Simulation summary

When a neutral Mo-on-Nb antisite defect (next to 6 Se) in MoNbSSe3 (Pmm2) (24 atoms per supercell) is calculated with HSE06+D3(BJ), the D(E) averaged from about 0.4 eV below to about 0.4 eV above EF is 0.314 states/eV per atom.
When Li substituting for Cu in RuCu2Al6 (P-3m1) (1 in 8) is calculated with hybrid DFT (HSE06), the D(E) averaged from about 0.4 eV below to about 0.4 eV above EF is 0.309 states/eV per atom.
When an As-on-Se substitution (3-fold site) in a sheet of Bi2Sb2Se3Te3 (1 of 6 replaced) is calculated with LAK (remark: doubtful: it includes the strain energy of another functional's geometry), the ΔE_sub is 1.14 eV.
When a neutral Au vacancy in Mg4Au2Ag3 (P-3m1) (36-atom cell) is calculated with DFT (r2SCAN), the D(E) averaged from about 0.4 eV below to about 0.4 eV above EF is 0.274 states/eV per atom.
When a neutral Na-on-Bi antisite defect (11-fold site) in Bi2CsNa5 (P3m1) (32 atoms per supercell) is calculated with DFT (PBEsol), the avg. 1NN radial relaxation around the defect (+ outward, − inward) is 0.165 Å and the maximum host-atom displacement is 0.447 Å.
When the BiGeLiTe3(11-20) surface (P3m1) (film thickness 8.5 Å) is calculated with hybrid DFT (HSE06), the electron affinity is 3.56 eV.
We ran BEEF-vdW on Al4CuIr3 (P4/mmm) and found that its D(E) averaged from about 0.2 eV below to about 0.2 eV above EF is 0.208 states/eV per atom.
When Ta2CN (P-6m2) is calculated with v2-sregTM, the D(E) averaged from about 0.4 eV below to about 0.4 eV above EF is 0.512 states/eV per atom.
We ran DFT (r2SCAN) on a neutral Nb-on-Ti antisite defect (site 1 of 3) in NbSi6Ti5 (Immm) (24 atoms per supercell) and found that its avg. 1NN radial relaxation around the defect (+ outward, − inward) is 0.030 Å and its maximum host-atom displacement is 0.163 Å.
We ran DFT (r2SCAN) on a Ti-on-Nb substitution (11-fold site) in Nb5Si3 (Fmmm) (1 of 20 replaced) and found that its D(E) averaged from about 0.4 eV below to about 0.4 eV above EF is 0.369 states/eV per atom.
We ran HSE06+D3(BJ) on a sheet of Hf3Se2 (I4/mmm) (1 layer thick) (remark: doubtful: the average over energy may be far from the value at the Fermi level itself, and can even change the other way) and found that its D(E) averaged from about 0.2 eV below to about 0.2 eV above EF is 0.224 states/eV per atom.
When a (0001) film of CoCu4 (thickness ≈ 10 Å, indexed as {111} in the underlying cubic cell) is calculated with hybrid DFT (HSE06), the theoretical Eg is 0.00 eV.
When Se substituting for P (site 2 of 3) in alpha-Zn3P2 (P42/nmc) (1 in 16) is calculated with DFT (r2SCAN), the lattice parameter a is 8.075 Å, the lattice parameter c is 11.31 Å, the mean distance between the dopant and its 4 nearest neighbours is 2.473 Å and the volumetric strain based on volume per atom is 0.878 %.
When CSiTi2 (P6_3/mmc) is calculated with AM05, the D(E) averaged from about 0.4 eV below to about 0.4 eV above EF is 0.376 states/eV per atom.
When a Bi-on-Ni substitution in Al2NiO4 (I4_1/amd) (1 of 4 replaced) is calculated with DFT (r2SCAN), the D(E) averaged from about 0.4 eV below to about 0.4 eV above EF is 0.168 states/eV per atom, the electron spin polarization in an energy window around EF is -100 %, the net spin magnetic moment per cell is 5 μ_B and the largest atomic spin magnetic moment is 1.504 μ_B.
We ran DFT (r2SCAN) on a Zn-on-In substitution in InSc4Se6 (P2_1/m) (1 of 4 replaced) (remark: doubtful: a label or description may not fit the structure that was computed) and found that its mean distance between the dopant and its 6 nearest neighbours is 2.681 Å.
We ran DFT (PBEsol) on a (10-10) film of AlMn2O6 (≈8-Å-thick layer with the outermost Mn substituted by Zn, indices in the ordered crystal's lattice basis) and found that its work function φ is 6.21 eV.
We ran r²SCAN+SOC on a neutral In vacancy in AuInSn (P63mc) (24-atom cell, from the pure elements) (remark: doubtful: it includes the strain energy of another functional's geometry) and found that its formation enthalpy is 0.54 eV.
We ran DFT (LDA) on the (110) surface of AuCu4 (I4/m) (8.3 Å film) (remark: doubtful) and found that its D(E) averaged from about 0.2 eV below to about 0.2 eV above EF is 0.334 states/eV per atom.
We ran vdW-DF2 on a Se-on-S substitution (site 1 of 4) in S2SnTe2W (P1) (1 of 8 replaced) (remark: doubtful: it includes the strain energy of another functional's geometry) and found that its ΔE_sub is 0.47 eV.
When S substituting for O (site 4 of 4) in BaCaC2O6 (P21/m) (1 in 24) is calculated with hybrid DFT (HSE06), the lattice parameter a is 6.603 Å, the b is 5.295 Å, the lattice parameter c is 8.434 Å, the mean nearest-neighbor distance dNN of the dopant site is 1.737 Å and the volumetric strain based on volume per atom is 4.534 %.
We ran DFT (r2SCAN) on a neutral Zr vacancy in O6PbSc2Zr (Pmn2_1) (40 atoms per supercell) and found that its theoretical energy gap between occupied and unoccupied states is 1.212 eV.
When a neutral Sb vacancy in AuN2SbTi4 (P-6m2) (32 atoms per supercell) is calculated with hybrid DFT (HSE06), the D(E) averaged from about 0.4 eV below to about 0.4 eV above EF is 0.468 states/eV per atom.
We ran hybrid DFT (HSE06) on the (110) surface of Tl5Br4I (C2/m) (8.9 Å film) and found that its theoretical Eg is 3.53 eV.